At the DFT (LDA) level, monoclinic Nb₆Pt₃CuNi₂ (space group C2/m, No. 12) (at 5 GPa) shows a density of states within about 0.4 eV of the Fermi level of 0.686 states/eV per atom.